| formula | symmetry | system | method | remark | result |
|---|---|---|---|---|---|
| Cr2NiZn | P4/mmm, #123 | - | PBEsol | not the ground state | magnetic moment per atom 1.11 μ_B/atom |
| BN2Sb | Amm2, #38 | on the lattice of AlBN2 | rev-vdW-DF2 | - | avg. NN distance r_NN 1.505 Å; mean distance between the antimony site and the 3 closest atoms 1.920 Å |